Sr2VO(PO4)2 in Cc by r2SCAN+U (remark: the magnetic order is undecided) → net magnetization 0.07 μB/atom